Formula	Space group	Functional	Remark	Result
hcp Cd	P63/mmc	PBEsol + Boltzmann transport with electron-phonon scattering	-	electron-phonon resistivity at 295 K along [100] 7.15 μΩ cm; phonon-limited electrical resistivity along c at 295 K 9.49 μΩ cm; phonon-limited electrical resistivity at 295 K from the direction-averaged conductivity 7.79 μΩ cm; phonon-limited electron mean free path at 295 K, calculated as ρλ divided by the phonon-limited resistivity 15.5 nm
B1 yttrium monoarsenide	-	PBEsol + Boltzmann transport with electron-phonon scattering	the same calculation in r2SCAN missed its lab check	resistivity due to electron-phonon scattering at 295 K 20.6 μΩ cm; phonon-limited electron mean free path at 295 K, calculated as ρλ divided by the phonon-limited resistivity 26.6 nm